Simulation summary

According to HSE, a thin (11-20)-oriented layer of Pd2AsTe (about 8 Å thick, with Se for the outermost Te) has a work function Φ of 5.10 eV.